Simulation summary

Q: What does r2SCAN meta-GGA give for Au replacing Pt in PtCu6 (No. 166) (1 of 4 replaced)?
A: The lattice parameter a is 4.094 Å, the unit-cell parameter c is 17.66 Å, the doped-site bond distance d_avg, averaged over the 8 nearest neighbours is 2.562 Å and the atomic volume change ΔΩ/Ω0 is 0.653 %.

Task: estimate the r2SCAN meta-GGA result for Ag substituting for Rh (site 1 of 2) in La8Rh5Co (I-4) (1 in 10).
Answer: lattice parameter a 8.992 Å, unit-cell parameter c 8.999 Å, doped-site bond distance d_avg, averaged over the 4 nearest neighbours 3.019 Å and atomic volume change ΔΩ/Ω0 1.510 %

Task: estimate the r2SCAN meta-GGA result for Ga replacing Si in CaAlSi (No. 109) (1 of 10 replaced).
Answer: lattice parameter a 4.252 Å, unit-cell parameter c 14.70 Å, doped-site bond distance d_avg, averaged over the 3 nearest neighbours 2.467 Å and atomic volume change ΔΩ/Ω0 0.664 %

Q: What does r2SCAN meta-GGA give for B replacing S in Zr5Pb3S (No. 193) (1 of 4 replaced)?
A: The lattice parameter a is 8.640 Å, the unit-cell parameter c is 6.046 Å, the doped-site bond distance d_avg, averaged over the 6 nearest neighbours is 2.443 Å and the atomic volume change ΔΩ/Ω0 is -0.465 %.

Task: estimate the r2SCAN meta-GGA result for As replacing S (site 3 of 4) in PbCd7S8 (No. 38) (dopant: As, 12.5%).
Answer: lattice parameter a 8.495 Å, b-axis length 8.383 Å, unit-cell parameter c 11.94 Å, doped-site bond distance d_avg, averaged over the 4 nearest neighbours 2.618 Å and atomic volume change ΔΩ/Ω0 0.167 %

Task: estimate the r2SCAN meta-GGA result for Cl substituting for S (site 3 of 4) in Cd5HgS4Te2 (P1) (1 in 16).
Answer: lattice parameter a 4.355 Å, b-axis length 7.506 Å, unit-cell parameter c 11.46 Å, doped-site bond distance d_avg, averaged over the 4 nearest neighbours 2.867 Å and atomic volume change ΔΩ/Ω0 1.430 %

Task: estimate the r2SCAN meta-GGA result for GaAlGe (No. 216).
Answer: lattice parameter a 6.192 Å, D_calc 4.739 g/cm^3, nearest-neighbor distance averaged over all atoms 2.681 Å and shortest interatomic distance 2.681 Å

Q: What does r2SCAN meta-GGA give for As replacing Ge in BaIn4Ge2 (No. 136) (1 of 8 replaced)?
A: The lattice parameter a is 9.259 Å, the unit-cell parameter c is 4.444 Å, the doped-site bond distance d_avg, averaged over the 6 nearest neighbours is 3.012 Å and the atomic volume change ΔΩ/Ω0 is 0.289 %.